First-principles data

## Sr2Pb2GdCu3O8 in P4/mmm, tetragonal
r2SCAN results
distance between the nearest copper and oxygen atoms: 1.84 Å
distance between the nearest lead and oxygen atoms: 2.15 Å
distance between the nearest gadolinium and oxygen atoms: 2.42 Å
distance between the nearest strontium and oxygen atoms: 2.57 Å